crystal	symmetry	system	theory	remark	directionally averaged hole effective mass (harmonic mean) [m_0]
CuPt-ordered AlGaAs₂	-	-	r2SCAN	-	0.180
ZrHfCl₈	P2, No. 3	(100) in-plane biaxial strain of +1%	LDA	doubtful	1.905